{"compound": "IrTeBr", "space_group": "C2/m, monoclinic", "method": "PET-OMat-S+D3(BJ) (machine-learned potential)", "min. optical phonon freq. at Γ (imag. as negative) [cm-1]": 73.49}
{"compound": "C7H5F2NO", "space_group": "P2_1, monoclinic", "method": "rVV10", "min. optical phonon freq. at Γ (imag. as negative) [cm-1]": 49.72}
{"compound": "ZnCo4Zr2Y", "space_group": "R-3m, rhombohedral", "method": "MACE-MPA-0 (machine-learned potential)", "remark": "doubtful: it relaxed to a cell whose proportions differ from the given one's by over 8%", "min. optical phonon freq. at Γ (imag. as negative) [cm-1]": 95.02}
{"compound": "CrMnNb4B4", "space_group": "P4/m, tetragonal", "method": "GGA-PBEsol", "min. optical phonon freq. at Γ (imag. as negative) [cm-1]": 151.5}